According to DFT (r2SCAN), Nb12AuGa3 (No. 47) has a V_zz(Au) of 4.34 ×10²¹ V/m², a gold electric field gradient (EFG) asymmetry parameter of 0.44, a size of the Au NMR quadrupolar coupling C_Q of 57.4 MHz and a highest Au NQR frequency of 29.6 MHz.
At the r2SCAN+rVV10 level, rhombohedral BaTiO3 (11-20) on a La2Si2O7 (011) substrate shows an interface dipole Δ of 1.65 eV.
At the r2SCAN+rVV10 level, LiAuThTe3 (No. 63) shows a size of the Au NMR quadrupolar coupling C_Q of 11.8 MHz and a highest Au NQR frequency of 5.91 MHz.
According to DFT (r2SCAN), VCrPd4 (No. 123) has a plasma energy ħω_p of 3.51 eV, an electrical resistivity times electron MFP of 13.4 ×10⁻¹⁶ Ω m², a minimum plasma energy ħω_p of 2.17 eV, a highest plasma frequency ω_p in any direction of 4.02 eV and a ρ × λ (best axis) of 10.6 ×10⁻¹⁶ Ω m².
At the DFT (r2SCAN) level, Sr3In2Sn (No. 65) shows a single-crystal elastic constant C23 of 22.2 GPa and a single-crystal elastic constant C33 of 48.2 GPa.
According to DFT (r2SCAN), Ti3NbMn4 (No. 47) has an E_hull of 26 meV atom⁻¹.
According to r2SCAN+SOC, TiMnGa (No. 194) has a magnetocrystalline anisotropy K of -0.079 MJ/m³ and a magnetic anisotropy energy (MAE) of -0.022 meV per magnetic atom.
At the r2SCAN with HSE06 band edges level, a Nb_{Zr} center in K2Zr(BO3)2 (No. 166) shows a trap level E_t − E_v (+1/0) of 3.38 eV, a trap depth E_c − E_t (+1/0) of 1.92 eV and a trap depth E_c − E_t (0/-1) of 0.56 eV.
At the r2SCAN+rVV10 level, the interface between Pt (111) and B-terminated ReB2 (0001) shows a wetting angle θ of 56 degrees.
At the r2SCAN+rVV10 with HSE06 band edges level, P-4m2 AlInAs2(001) [zincblende (100)] on I-42d MgGeAs2(001) (remark: not checked against measurements) shows a hole barrier from AlInAs2 into MgGeAs2 of 0.00 eV and an electron barrier from MgGeAs2 into AlInAs2 of -0.11 eV.
According to r2SCAN+rVV10, Sr8RhZn2 (C2/m) has a magnetization M of 0.00 μB per atom.
At the hybrid DFT (HSE06) level, Cu3NiF6 (P-1) shows a calculated band gap of 0.15 eV.
At the r2SCAN with HSE06 band edges level, an O_{N} center in YSc2N3 (No. 164) (site 2d at 1/3 2/3 0.82, in the growth that favours it most) (remark: further charges may be stable; Its formation energy is below zero at every Fermi level, so either the crystal takes up this defect in bulk, or a competing phase that would limit it isn't listed) shows an E_f(q = 0, E_F = E_VBM) of -0.47 eV.
According to DFT (r2SCAN), Ca11Au4Sn9 (No. 65) has a V_zz(Au) of 21.8 ×10²¹ V/m², a gold electric field gradient (EFG) asymmetry parameter of 0.51, a size of the Au NMR quadrupolar coupling C_Q of 288 MHz and a highest Au NQR frequency of 150 MHz.
At the r2SCAN+SOC level, Ca3TeS2 (P-3m1) shows a S_undoped(600 K) of -322 μV/K.
At the DFT (r2SCAN) level, CoPt2 (P-3m1) shows a V_zz(Pt) of 7.47 ×10²¹ V/m² and a platinum electric field gradient (EFG) asymmetry parameter of 0.00.
According to r2SCAN+SOC, Ni2Pt8Zn (No. 12) has a m_orb(Ni) for M ∥ b of 0.007 μ_B and a m_L(Ni) with the spin axis along [0.03 0 1] of 0.024 μ_B.
At the DFT (r2SCAN) level, α-Cu2P2O7 (at 300 K) shows a median phonon group velocity (heat-carrying modes, minimum-κ direction) of 1.7 km/s and a median lifetime of the phonons responsible for heat conduction along the hardest heat-flow direction of 6.5 ps.
According to DFT (r2SCAN), the Mössbauer signal from 193Ir nuclei in LaY2Ir2PtZn3 (No. 38) has a ΔE_Q(Ir) of 3.63 mm/s, a V_zz(Ir) of 22.6 ×10²¹ V/m² and an iridium electric field gradient (EFG) asymmetry parameter of 0.49.
At the r2SCAN+rVV10 level, monolayer arsenene on TaC(100) shows a vacuum level (VL) shift due to the added sheet of 0.339 eV.
According to DFT (r2SCAN), HfMnFe4 (No. 216) has an E_hull of 9 meV atom⁻¹.
At the DFT (r2SCAN) level, the Mössbauer signal from 193Ir nuclei in La2Ir2Ga (No. 71) shows a ΔE_Q(Ir) of 6.03 mm/s, a V_zz(Ir) of 36.3 ×10²¹ V/m² and an iridium electric field gradient (EFG) asymmetry parameter of 0.70.
According to r2SCAN+SOC, La3Co4 (No. 71) has a magnetocrystalline anisotropy K of 0.032 MJ/m³ and a magnetic anisotropy energy (MAE) of 0.0076 meV per magnetic atom.
According to DFT (r2SCAN), CoFeTe4 (No. 14) has a calculated band gap of 0.00 eV.
At the DFT (r2SCAN) level, Mg2Zn3SeS4 (No. 119) shows a phonon free energy at 298 K of -5 meV atom⁻¹.
At the DFT (r2SCAN) level, TmAu4 (I4/m) shows a V_zz(Au) of -8.08 ×10²¹ V/m², a gold electric field gradient (EFG) asymmetry parameter of 0.65, a size of the Au NMR quadrupolar coupling C_Q of 107 MHz and a highest Au NQR frequency of 57.0 MHz.
At the DFT (r2SCAN) level, the Mössbauer signal from 197Au nuclei in Nb5Pt4Au (No. 123) shows a ΔE_Q(Au) of -2.08 mm/s, a V_zz(Au) of -19.6 ×10²¹ V/m² and a gold electric field gradient (EFG) asymmetry parameter of 0.00.
According to r2SCAN with HSE06 band edges, a Gd_{La} center in BaLa2PtO5 (No. 127) (in the growth that favours it most) (remark: further charges may be stable) has a ΔH_f (E_F = E_VBM + E_g/2) of 0.18 eV.
At the DFT (r2SCAN) level, Y2NiP (No. 11) shows a shortest Ni–P distance of 2.40 angstrom and a shortest Y–Ni distance of 2.83 angstrom.
According to hybrid DFT (HSE06), a V_{Ti} center in Ca2Ti3O8 (No. 12) (site 4h at 0 0.27 0.5) has a trap level E_t − E_v (+4/+3) of 0.72 eV.
At the r2SCAN+rVV10 level, Rb3Y3NpS8 (No. 166) shows a Rb 4p PDOS per atom integrated over occupied states of 6.0, a mean energy of the filled rubidium 4p states measured from the valence band edge of -10.41 eV, an Y 4d PDOS per atom integrated over occupied states of 1.7, a Np 6d PDOS per atom integrated over occupied states of 2.3, a Np 5f PDOS per atom integrated over occupied states of 3.9 and a mean energy of the filled neptunium 5f states measured from the valence band edge of -0.50 eV.
According to r2SCAN with HSE06 band edges, a S_{N} center in Zr3O3N2 (No. 8) (site 2a at 0.09 0 0.18, in the growth that favours it most) (remark: further charges may be stable) has a ΔH_f (E_F = E_VBM + E_g/2) of 1.70 eV.